First-principles data

Q: What does harmonic transition-state theory on r²SCAN+rVV10//rev-vdW-DF2 give for the reaction Al(CH3CH(CH2)CH3)2(acac)* → Al(CH3CH(CH2)CH3)2* + acac* on Al/Cu-terminated θ-CuAl2(101) (acac: acetylacetonate) (remark: the same calculation in rev-vdW-DF2 missed its lab check on barriers)?
A: The log10 of the backward rate constant in site⁻¹ s⁻¹ at 300 °C and unit coverages is 10.4 and the log10 of the reactive sticking coefficient at 300 °C is 0.0.

Q: What does harmonic transition-state theory on optB88-vdW//rev-vdW-DF2 give for the reaction Rh(EtCp)(cod)* + O* → Rh(cyclo[C(CHCH3)CHCHCHCH])(cod)* + OH* on Rh(100) (cod: 1,5-cyclooctadiene) (remark: the same calculation in rev-vdW-DF2 missed its lab check on barriers; an adsorbate's ring lies on the surface, and has nearly left its metal)?
A: The log10 of the backward rate constant in site⁻¹ s⁻¹ at 300 °C and unit coverages is -10.8.

Task: estimate the harmonic transition-state theory on optB88-vdW//rev-vdW-DF2 result for the elementary step CHN(CH)CHCHN* → CHN(C)CHCHN* + H* at the Co/Si-terminated (110) surface of CoSi2 (remark: the same calculation in rev-vdW-DF2 missed its lab check on barriers; the surface itself rearranges).
Answer: log10 of the backward rate constant in site⁻¹ s⁻¹ at 300 °C and unit coverages 7.0

Task: estimate the harmonic transition-state theory on rev-vdW-DF2 result for the reaction Ir(hfac)(CO)* → Ir(hfac)* + CO* on Ir(100) (hfac: hexafluoroacetylacetonate) (remark: this method missed its lab check on barriers; the barrier may be far too high, as the path may not begin at the reactant's lowest pose).
Answer: log10 of the backward rate constant in site⁻¹ s⁻¹ at 300 °C and unit coverages 9.3